Computed values

Hg₂CdSeTe₂ in #119 was studied in PBEsol+SOC, where its elastic constant C44 equals 19.36 GPa, its Poisson's ratio ν_H in the Hill approximation equals 0.359, its speed of sound (longitudinal, polycrystalline) equals 2.955 km s⁻¹, its isotropic aggregate V_S equals 1.385 km s⁻¹ and its Debye temperature from elastic constants equals 145.8 K.
PbPd₂Mn in #225 was studied in DFT-HSE06, where its elastic constant C44 equals 52.51 GPa, its largest atomic spin magnetic moment equals 4.565 μ_B, its Poisson's ratio ν_H in the Hill approximation equals 0.374, its speed of sound (longitudinal, polycrystalline) equals 3.662 km s⁻¹, its isotropic aggregate V_S equals 1.644 km s⁻¹ and its Debye temperature from elastic constants equals 212.8 K.
Within DFT-PBEsol, Si₃Ge₂Sn in #119 is found to have an elastic constant C44 of 55.56 GPa, a Poisson's ratio ν_H in the Hill approximation of 0.246, an empirical-model Hv of 6.832 GPa, a speed of sound (longitudinal, polycrystalline) of 5.653 km s⁻¹, an isotropic aggregate V_S of 3.282 km s⁻¹ and a Debye temperature from elastic constants of 381.6 K.
Cd₂TaTi in #123 was studied in MACE-MPA-0 (machine-learned potential), where its elastic constant C44 equals 80.95 GPa, its Poisson's ratio ν_H in the Hill approximation equals 0.360, its speed of sound (longitudinal, polycrystalline) equals 4.138 km s⁻¹, its isotropic aggregate V_S equals 1.937 km s⁻¹ and its Debye temperature from elastic constants equals 244.7 K.
PdNi₂Co in #166 was studied in PET-OMat-S (machine-learned potential), where its elastic constant C44 equals 68.55 GPa, its Poisson's ratio ν_H in the Hill approximation equals 0.305, its speed of sound (longitudinal, polycrystalline) equals 5.554 km s⁻¹, its isotropic aggregate V_S equals 2.941 km s⁻¹ and its Debye temperature from elastic constants equals 426.4 K.
CoSiN₂ in #194 was studied in MACE-MPA-0 (machine-learned potential), where its elastic constant C44 equals 63.30 GPa, its Poisson's ratio ν_H in the Hill approximation equals 0.391, its speed of sound (longitudinal, polycrystalline) equals 7.630 km s⁻¹, its isotropic aggregate V_S equals 3.232 km s⁻¹ and its Debye temperature from elastic constants equals 509.9 K.
Within DFT-PBEsol, NbCs₃SeTe₃ in #160 is found to have an elastic constant C44 of 4.85 GPa.
Cu₄Ti₃Ge₂ in #189 was studied in MACE-MPA-0 (machine-learned potential), where its elastic constant C44 equals 79.73 GPa, its Poisson's ratio ν_H in the Hill approximation equals 0.306, its speed of sound (longitudinal, polycrystalline) equals 5.598 km s⁻¹, its isotropic aggregate V_S equals 2.959 km s⁻¹ and its Debye temperature from elastic constants equals 405.8 K.
Within MACE-MPA-0 (machine-learned potential), SnGaHf₄N₂ in #187 is found to have an elastic constant C44 of 84.59 GPa, a Poisson's ratio ν_H in the Hill approximation of 0.290, a speed of sound (longitudinal, polycrystalline) of 4.429 km s⁻¹, an isotropic aggregate V_S of 2.408 km s⁻¹ and a Debye temperature from elastic constants of 316.5 K.
Within PBEsol+D4, MgCuO2 in P4/mmm is found to have an elastic constant C44 of -6.41 GPa.
Al₂TaHf in #123 was studied in PET-OMat-S (machine-learned potential), where its elastic constant C44 equals 114.0 GPa and its Poisson's ratio ν_H in the Hill approximation equals 0.288.
Within r2SCAN+rVV10, MoVSe₂Te₂ in #187 is found to have an elastic constant C44 of 13.53 GPa, a largest atomic spin magnetic moment of 1.123 μ_B and a Poisson's ratio ν_H in the Hill approximation of 0.242.